Computed values

Formula & Space group & System & Theory & Remark & Result \\
\hline
aqueous cleavage of the Hf-N bond of Hf(NH2)3-NHHf(NH2)3 (a cluster model of a nitrogen-rich nitride of Hf) by HF & - & plus 3 explicit H2O, etchant conc. 1 M, route beginning with attachment of the incoming group to the metal & B3LYP-D4/C-PCM & this method missed its lab check; the metal has fewer neighbors than in many solids, so may react far more easily than its film; the metal may hold too few waters; ωB97M-V's barriers on metals are below measured ones; forms with a further bridge, which can be much lower, were left out & rise in G at 25 °C evaluated between the same two points as the ωB97M-V barrier 34.9 kJ/mol \\
Ta & #229 & fully relaxed (112)[111̄] shear deformation & r2SCAN & - & bond length d of the most stretched Ta–Ta pair at a shear strain of 0% 3.303 Å; bond length d of the most stretched Ta–Ta pair at a shear strain of 1.4% 3.315 Å; bond length d of the most stretched Ta–Ta pair at a shear strain of 3.5% 3.334 Å; bond length d of the most stretched Ta–Ta pair at a shear strain of 7% 3.367 Å; bond length d of the most stretched Ta–Ta pair at a shear strain of 8.8% 3.385 Å; bond length d of the most stretched Ta–Ta pair at a shear strain of 9.6% 3.394 Å \\
H atom transfer from adsorbed CHCHCHC to the Si-terminated CoSi₂(111) surface, leaving CHCHCC* & - & - & optB88-vdW//rev-vdW-DF2 & not checked against measurements & reaction energy at infinite separation of the adsorbed species 0.60 eV \\
wurtzite AlN alloyed with Zn and W at 12.5% and 4.17% of the cation sites, respectively & - & σ = 0, single SQS configuration, Al₄₀Zn₆W₂N₄₈ & LDA & the same calculation in r2SCAN+rVV10 missed its lab check & thickness coupling coefficient kt² 8.7 % \\
a-InGaZnO (In:Ga:Zn = 1:4:1) & - & Ga atom (bonded to 4 O; 3.77 Å from the defect) (the lower in coupling of 2 such) at an O vacancy holding one H (charge -1; as H on metal; the missing O was bonded to 1 In and 2 Ga; nearest metals Ga at 1.4 Å, In at 1.9 Å, Ga at 2.1 Å, In at 3.4 Å and Ga at 3.5 Å) & r2SCAN & such values missed their lab check; a learned potential made the glass; metals trap two of the electrons, and in HSE06 such forms are almost never as stable as charge +1 & gallium-71 quadrupolar coupling C_Q 25.3 MHz; asymmetry parameter of the nuclear quadrupole interaction 0.35 \\
thermal ALD of Ni2Si on Ni-terminated δ-Ni2Si(100) (axes b < a < c) from Ni(tmeda)Cl2, then Si2H6 & - & doses: 10 Pa for 2 s then 100 Pa for 10 s, with 5 s purges, tmeda: tetramethylethylenediamine & a mean-field microkinetic model on r2SCAN+rVV10//rev-vdW-DF2 (worse than guessing on published processes) & this model missed its lab check; growth from the precursor alone may be false; the model has no sink for the precursor's carbon, so any that stays limits growth; no sign that the precursor is stable; some by-products' volatility is assumed; the precursor may be bound too weakly, as this method favours another spin; saturation is unsure, as dense layers rebuild the surface & upper bound of the ALD temperature window, 50–400 °C scan 50 °C \\
diamond cubic Si & - & interstitial carbon next to substitutional zinc (Cᵢ–Zn_Si), charge -1, spin 1/2, about C2v symmetry, nucleus: Si with 1 Zn at 2.29 Å and 3 Si at 2.32 to 2.33 Å, 3.5 Å from the atom with the most spin, mean of 2 alike & DD-PBE0 on HSE06 geometries & a lower, rearranged state exists; the isotropic part lacks core polarization & ²⁹Si isotropic hyperfine coupling constant -58.3 MHz; ²⁹Si dipolar hyperfine coupling T (A∥ = a_iso + 2T) -4.64 MHz \\
(1̄11) face of bare monoclinic HfO₂ & - & ordered monolayer of the sulfonic acid C10H5F17O3S (R-SO3H → RSO3* + H*, R = 1H,1H,2H,2H-perfluorodecyl, H* on a surface anion) & r2SCAN+rVV10 on rev-vdW-DF2 geometries & this kind of calculation missed its lab check & surface coverage giving the lowest energy per molecule, out of 2.29 and 3.44 2.29 molecules/nm² \\
an O vacancy in amorphous In-Ga-Zn oxide (In:Ga:Zn = 1:1:4) & - & 156-atom sample no. 3, Fermi level at the conduction band minimum, against ½O2 & r2SCAN & a learned potential made the glass; not checked against measurements & formation energy of the energetically most favourable site, charge +2 2.21 eV; formation energy of the energetically most favourable site, charge 0 2.61 eV \\
gas-phase silyl group transfer between SiH₂Cl₂ and SiHCl₃ producing SiH₂ClSiCl₃ and HCl & - & - & CCSD(T)//ωB97X-D3(BJ) & not checked against measurements & enthalpy barrier at 298 K with respect to the free reactants on the singlet potential energy surface 269.1 kJ/mol \\
Co & #194 & manganese on the cobalt site at the prism-plane a-type edge dislocation, Burgers vector b = 1/3⟨11-20⟩, dislocation line ∥ [0001], glide plane (11̄00), defect spacing along the line 8.2 Å & RPBE & - & d_NN(Mn) in the bulk 2.51 Å; Lowdin charge of Mn, bulk 0.37 e \\
LuSi & #63 & stoichiometric composition & r2SCAN + transition-state theory with r2SCAN vibrations & this method missed its lab check on diffusion in compounds; a lower path may exist & activation energy for net-transport (non-tracer) diffusion of Si along the c axis at 300 °C 2.97 eV; log10 D_Si (cm²/s) at 100 °C, ∥ c, net transport, not tracer -41.2; log10 D_Si (cm²/s) at 300 °C, ∥ c, net transport, not tracer -27.2; log10 D_Si (cm²/s) at 400 °C, ∥ c, net transport, not tracer -23.3; Arrhenius pre-exponential term for net Si transport diffusivity along [001], not tracer diffusivity 0.08 cm²/s; activation volume for net-transport (non-tracer) diffusion of Si along the c axis 0.92 atomic volumes \\
C located at the Σ7 (0001) twist grain boundary of hcp Ru & - & substituted for Ru where the boundary is most open, one solute atom per 1.33 nm² of grain boundary & r2SCAN & this method missed its lab check; the solute relaxes over 1 Å off that site & segregation energy relative to an interstitial site in bulk Ru (negative = favorable segregation) 0.59 eV \\
a-InGaZnO (In:Ga:Zn = 5:1:6) & - & In atom (bonded to 6 O; to 5 O without the defect; 3.68 Å from the defect) at an O vacancy holding one H (charge -1; as H on metal; the missing O was bonded to 2 In and 2 Zn; nearest metals Zn at 2.0 Å, Zn at 2.1 Å, In at 2.1 Å, In at 2.3 Å and In at 3.7 Å) & HSE06 on r2SCAN geometries & such values missed their lab check, which had only other elements; a learned potential made the glass; metals trap two of the electrons, and in HSE06 such forms are almost never as stable as charge +1; includes a lasting rearrangement of the glass & ¹¹⁵In quadrupolar coupling constant C_Q -316 MHz \\
dried amorphous SiO₂ surface exposing strained Si sites (free OH density 1.4 nm⁻²) & - & reaction HfCl4 → HfCl3* + Cl* at a full inhibitor layer of aniline (bound by aniline → C6H6N* + H*; 1.4 per nm²), less one molecule per cell,, supercell area 1.45 nm², p_gas = 10 Pa & transition-state theory on ωB97M-V//r2SCAN+rVV10 & not checked against measurements; one patch of a glass that a learned potential made; the slab has a lower form; with estimated vibrations & log10 of net reaction events per site per second at 150 °C, disregarding competing reactions 4.2; log10 of net reaction events per site per second at 250 °C, disregarding competing reactions 4.1; log10 of net reaction events per site per second at 350 °C, disregarding competing reactions 4.1 \\
GaP & F-43m & interstitial O at the P core of the Lomer edge dislocation, Burgers vector 1/2⟨110⟩, line along ⟨110⟩, glide plane (001), core structure: 5/7 ring, one defect per 15.4 Å of line & r2SCAN & this method missed its lab check in Si; the crystal between the cell's cores is strongly sheared & defect–dislocation binding energy at E_F = E_V + 0.34 eV, positive for attraction 1.35 eV; defect–dislocation binding energy at E_F = E_V + 1.14 eV, positive for attraction 1.86 eV \\
reaction Ti(N(CH3)2)3(Cp)* → Ti(CH3NCH2)(N(CH3)2)2(Cp)* + H* on Si-terminated TiSi(210) (axes b < c < a) & - & - & rev-vdW-DF2 & this method puts whole depositions too far uphill & reaction energy at infinite separation of the adsorbed species 0.23 eV \\
saddle point for the gas-phase MoBr₄ + SiH₄ → Mo(SiH₃)Br₃ + HBr silylation reaction & - & along the triplet reaction path & ωB97X-D3(BJ) & - & Mo···Br separation in the bond undergoing cleavage 2.66 Å; Mayer bond order for the Mo-Br bond being cleaved 0.67; H···Si separation in the bond undergoing cleavage 1.93 Å; Mayer bond order for the H-Si bond being cleaved 0.20; forming Mo–Si bond length 2.60 Å; forming-bond Mo-Si Mayer BO 0.80 \\
Ti on Si's site in a stack of amorphous SiO2 between Ru(0001) electrodes with 1.1 more O per nm² & - & 2.6 Å from the electrode's outer plane at interface 1, at a site bonded to 4 O, 10.5×10¹³ per cm² & LAK & one site in one model; another form of the defect shifts it differently; only its sign was checked against measurements & change in the barrier to electrons at the gate electrode (positive when the effective work function goes up) 0.24 eV \\
reaction [Ga(H₂O)₆]³⁺ + C₂H₃N₃ ⇌ [Ga(C₂H₃N₃)(H₂O)₅]³⁺ + H₂O in aqueous solution & - & ligand, in any protonation state: 1,2,4-triazole & ωB97M-V/C-PCM//B3LYP-D4 with no outer waters & the same calculation in ωB97M-V/SMD missed its lab check & log stability constant (log₁₀ K) at 25 °C 5.8 \\
short-circuited thin-film capacitor of (001)-oriented P4mm BaTiO₃ contacted by the MoO₂ planes of two SrMoO₃(001) electrodes & - & abrupt interfaces, cubic-phase perovskite SrMoO₃ strained to match a single-domain, BaO-terminated film of 17 cation planes & r2SCAN+rVV10 & not checked against measurements & lower principal misfit strain in the electrode fitted to the film (+ tensile, − compressive) -0.4 %; major principal strain imposed on the electrode to fit the film (positive in tension) -0.4 % \\
reaction Ti(N(CH3)2)2(NH3)Cl* → Ti(N(CH3)2)2Cl* + NH3* on N/Ti-terminated TiN(100) & - & - & r2SCAN+rVV10//rev-vdW-DF2 & the same calculation in rev-vdW-DF2 missed its lab check; no saddle was found on the path & maximum energy along the proposed reaction path, relative to the adsorbed reactant 0.44 eV \\
2H-WS₂ & - & sulfur vacancy next to sulfur-site nitrogen (V_S–N_S), 2H stacking, cell parameters taken from experiment, defect charge -1 & r2SCAN & - & W Bader charge (one atom, 1.6 Å from the defect center) 1.37 e; S Bader charge (mean of 2 atoms, 2.6 Å from defect centre) -0.73 e; Bader charge of one W atom 2.7 Å from the defect center (lower value of the 2 types at that distance) 1.15 e; Bader charge of one W atom 2.7 Å from the defect center (higher value of the 2 types at that distance) 1.52 e; S Bader charge (one atom, 3.3 Å from the defect center) -0.73 e; S Bader charge (one atom, 3.4 Å from the defect center) -0.66 e \\
parallel bilayer of WS2 on MoS2 sliding from AbA BcB to AbA CaC stacking & - & stacking written from the bottom layer up, anion sites capitalized, lattice mismatch fully accommodated by strain & rev-vdW-DF2 & not checked against measurements; sensitive to the choice of valence shells & interlayer binding energy per unit area in the AbA CaC configuration 22.41 meV/Å^2; barrier height ΔE for sliding out of the AbA CaC registry 16.26 meV per unit cell; sliding barrier per area (initial stacking AbA CaC) 1.873 meV/Å^2; sliding barrier (out of AbA BcB stacking) 15.27 meV per unit cell; peak shear stress τ_peak for interlayer slip from AbA CaC stacking 515 MPa \\